formula, system, method, remark, "reaction energy per H of filling the vacancy from H2 gas (negative if favourable) (charge 0 when empty and +1 when filled, Fermi level at the conduction band minimum) [eV]", "reaction energy per H of filling the vacancy from H2 gas (negative if favourable) (charge +2 when empty and +1 when filled, Fermi level at the conduction band minimum) [eV]"
O vacancy occupied by a single H atom in amorphous In-Ga-Mg-O (In:Ga:Mg = 1:1:1), mean of the values at the individual sites, DD-PBE0, a learned potential made the glass; not checked against measurements, 0.62, -1.48